First-principles data

Crystal, Space group, System, Functional, Calculated E_g (direct) [eV]
S₄Se₂Sn₃, #12, -3% uniaxial strain along [010], r²SCAN+D3(BJ), 1.355